Q: What does PET-OMat-S (machine-learned potential) give for tetragonal Ba2Al7Sn [No. 115]?
A: The second-order elastic constant C44 is 36.74 GPa, the Poisson's ratio ν_H in the Hill approximation is 0.270, the v_L (polycrystal) is 4.638 km s⁻¹, the transverse acoustic velocity v_T in polycrystalline form is 2.603 km s⁻¹ and the Debye temperature from elastic constants is 295.6 K.